According to PBEsol, Fe6GaGe (P-6m2) (-3% biaxial strain in the (0001) plane) has a magnetic moment of 1.47 μB per atom.